When AsAu2O8P [C2, no. 5] is calculated with N12-SX (remark: doubtful: it includes the strain energy of another functional's geometry), the excess enthalpy over a mechanical mixture of C2/c AuPO4 and C2/c AuAsO4 is 5.080 meV atom⁻¹.